[r²SCAN] Sn2Mg6Ge (space group P-3m1): shortest Mg–Ge bond length = 2.75 Å, shortest Mg–Sn bond length = 2.88 Å
[HSE] OsRbCl2F6 (space group Pmmn): computed bandgap energy = 3.62 eV
[r²SCAN] La2AuAl (space group P21/m): La-5d N(EF) per eV per La atom = 0.79, La-4f N(EF) per eV per La atom = 0.083, Au-5d N(EF) per eV per Au atom = 0.062, Al-3p N(EF) per eV per Al atom = 0.50
[r²SCAN] SrMgAg2Al (space group I-4m2): avg. Bader charge (Sr) = 1.39 e, avg. Bader charge (Mg) = 1.42 e, avg. Bader charge (Ag) = -1.62 e, avg. Bader charge (Al) = 0.43 e
[r²SCAN] In2Pd4YCa (space group P-6m2): absorption cross section per unit volume of a small sphere in water from 400 to 700 nm = 30 μm²/μm³, absorption cross section per unit volume of a small sphere in water from 700 to 1350 nm = 5.0 μm²/μm³
[r²SCAN] RuMo2V3 (space group Cmmm): imaginary part of the interband dielectric function at 0.5 eV = 70, imaginary part of the interband dielectric function at 0.75 eV = 48, imaginary part of the interband dielectric function at 1 eV = 45, imaginary part of the interband dielectric function at 1.25 eV = 42, imaginary part of the interband dielectric function at 1.5 eV = 37, imaginary part of the interband dielectric function at 2 eV = 33
[r²SCAN] CeGdPt6 (space group P4/mmm): EFG Vzz (Gd) = 0.36 ×10²¹ V/m², Gd-site field-gradient asymmetry parameter = 0.00, Gd NQCC (absolute value) = 11.2 MHz, highest Gd NQR frequency = 5.60 MHz
[r²SCAN] GaAg2Y3 (space group P-3m1): electron occupation of the 4p subshell per gallium atom = 2.7, centroid of the occupied Ga 4p PDOS (EF = 0) = -1.89 eV